gas-phase ion-pair formation e⁻ + ZrMe3 → ZrMe2⁺ + CH3⁻ + e⁻ | B2GP-PLYP-D3(BJ)//ωB97X-D3(BJ) (remark: not checked against measurements) | thermodynamic energy threshold E_thr at 0 K 9.33 eV
electron-induced loss of a singly charged bromine cation from gas-phase GeFBr2 leaving neutral GeFBr and 2 free electrons | CCSD(T)//ωB97X-D3(BJ) (remark: not checked against measurements) | thermodynamic energy threshold E_thr at 0 K 12.93 eV
gas-phase dissociative ionization e⁻ + RuCpEt(CO) → RuEt(CO)⁺ (rearranged) + Cp + 2 e⁻ | B2GP-PLYP-D3(BJ)//ωB97X-D3(BJ) (remark: not checked against measurements; a ground state's spin is unsure) | thermodynamic energy threshold E_thr at 0 K 11.40 eV
gas-phase dissociative electron attachment e⁻ + 4-ClC6H4NH2 → C6H6N (SMILES Nc1cc[c]cc1) + Cl⁻, parent molecule: 4-chloroaniline | B2GP-PLYP-D3(BJ)//ωB97X-D3(BJ) (remark: not checked against measurements) | thermodynamic energy threshold E_thr at 0 K 0.67 eV
gas-phase ion-pair formation e⁻ + LaCl2(OMe) → LaCl2⁺ + OCH3⁻ + e⁻ | ωB97M-V//ωB97X-D3(BJ) (remark: not checked against measurements) | thermodynamic energy threshold E_thr at 0 K 9.43 eV
gas-phase dissociative electron attachment e⁻ + Ta(O)H(OiPr)2 → TaO(OiPr)2 + H⁻ | PBE0-D3(BJ)//ωB97X-D3(BJ) (remark: not checked against measurements) | thermodynamic energy threshold E_thr at 0 K 2.79 eV
reaction ZrOI2(g) + e⁻ → ZrOI⁺(g) + I(g) + 2e⁻ | PBE0-D3(BJ)//ωB97X-D3(BJ) (remark: not checked against measurements; includes a large, rough spin-orbit shift) | thermodynamic energy threshold E_thr at 0 K 10.69 eV
gas-phase dissociative ionization e⁻ + IrCp(SMe2) → Ir(SMe2) + Cp⁺ + 2 e⁻ | ωB97M-V//ωB97X-D3(BJ) (remark: not checked against measurements; a ground state's spin is unsure) | thermodynamic energy threshold E_thr at 0 K 11.73 eV
gas-phase dissociative ionization e⁻ + Fe(chd)(CO)2 → Fe(chd)(CO)⁺ + CO + 2 e⁻, chd: 1,3-cyclohexadiene | PBE0-D3(BJ)//ωB97X-D3(BJ) (remark: not checked against measurements; a ground state's spin is unsure) | thermodynamic energy threshold E_thr at 0 K 7.24 eV
the gas-phase dissociative electron attachment e⁻ + SiMe(OMe)3 → Si(OMe)3 + CH3⁻ | PBE0-D3(BJ)//ωB97X-D3(BJ) (remark: not checked against measurements) | thermodynamic energy threshold E_thr at 0 K 4.07 eV
the gas-phase dissociative electron attachment e⁻ + B(tBu)Cl2 → B(tBu)Cl + Cl⁻ | r2SCAN-D4//ωB97X-D3(BJ) (remark: not checked against measurements) | thermodynamic energy threshold E_thr at 0 K 1.51 eV
gas-phase dissociative ionization e⁻ + Si(OH)(OEt) → Si(OEt) + OH⁺ + 2 e⁻ | r2SCAN-D4//ωB97X-D3(BJ) (remark: not checked against measurements) | thermodynamic energy threshold E_thr at 0 K 18.15 eV
gas-phase ion-pair formation e⁻ + tBuNH2 → tBu⁺ + NH2⁻ + e⁻, parent molecule: tert-butylamine | B2GP-PLYP-D3(BJ)//ωB97X-D3(BJ) (remark: not checked against measurements) | thermodynamic energy threshold E_thr at 0 K 9.56 eV
the gas-phase ion-pair formation e⁻ + THF → C4H7O⁺ (SMILES [CH]1CCCO1) + H⁻ + e⁻, parent molecule: tetrahydrofuran | PBE0-D3(BJ)//ωB97X-D3(BJ) (remark: not checked against measurements) | thermodynamic energy threshold E_thr at 0 K 9.45 eV
the gas-phase dissociative ionization e⁻ + Si(OMe)3(OAc) → Si(OMe)2(OAc)⁺ + OCH3 + 2 e⁻ | PBE0-D3(BJ)//ωB97X-D3(BJ) (remark: not checked against measurements) | thermodynamic energy threshold E_thr at 0 K 10.28 eV
electron-induced loss of a singly charged oxygen cation from gas-phase POF3 leaving neutral PF3 and 2 free electrons | r2SCAN-D4//ωB97X-D3(BJ) (remark: not checked against measurements) | thermodynamic energy threshold E_thr at 0 K 19.37 eV
gas-phase dissociative electron attachment e⁻ + Hf(NMe2)(OEt) → Hf(NMe2) + OEt⁻ | B2GP-PLYP-D3(BJ)//ωB97X-D3(BJ) (remark: not checked against measurements) | thermodynamic energy threshold E_thr at 0 K 3.66 eV
the gas-phase ion-pair formation e⁻ + SnMeF → SnMe⁺ + F⁻ + e⁻ | ωB97M-V//ωB97X-D3(BJ) (remark: not checked against measurements) | thermodynamic energy threshold E_thr at 0 K 8.47 eV
gas-phase dissociative electron attachment e⁻ + c-C5F10 → C5F9 (SMILES F[C]1C(F)(F)C(F)(F)C(F)(F)C1(F)F) + F⁻, parent molecule: decafluorocyclopentane | PBE0-D3(BJ)//ωB97X-D3(BJ) (remark: not checked against measurements) | thermodynamic energy threshold E_thr at 0 K 1.35 eV
the gas-phase ion-pair formation e⁻ + Ru(O2CH)2 → Ru(O2CH)⁺ + O2CH⁻ + e⁻ | CCSD(T)//ωB97X-D3(BJ) (remark: not checked against measurements) | thermodynamic energy threshold E_thr at 0 K 8.94 eV
electron-impact polar dissociation of Hf(NH2) gas to NH2⁻ + Hf⁺ | CCSD(T)//ωB97X-D3(BJ) (remark: not checked against measurements; an atom's spin-orbit lowering may be too small) | thermodynamic energy threshold E_thr at 0 K 10.16 eV
dissociative (e,2e) ionization of gas-phase SiH3OO to SiH3⁺ and neutral O2, parent molecule: silylperoxyl radical | PBE0-D3(BJ)//ωB97X-D3(BJ) (remark: not checked against measurements) | thermodynamic energy threshold E_thr at 0 K 10.08 eV
gas-phase ionizing electron–SiCl2(C2H4) collision yielding Cl + SiCl(C2H4)⁺ + 2e with the ion in a rearranged structure | B2GP-PLYP-D3(BJ)//ωB97X-D3(BJ) (remark: not checked against measurements) | thermodynamic energy threshold E_thr at 0 K 11.64 eV
reaction SiH2(CF3)(g) + e⁻ → SiH(CF3)⁺(g) + H(g) + 2e⁻ | PBE0-D3(BJ)//ωB97X-D3(BJ) (remark: not checked against measurements) | thermodynamic energy threshold E_thr at 0 K 12.26 eV